Calculated properties

compound; space group; system; theory; remark; solution energy of Bi under W-rich conditions, relative to bulk Bi [eV]; solution energy of Bi under C-rich conditions, relative to bulk Bi [eV]
tungsten carbide; P6̄m2; Bi-for-C substitution (Bi_C), rich limits set by the pure elements or spontaneous vacancies, ignoring other compounds; r2SCAN meta-GGA; not checked against measurements; 11.38; 11.84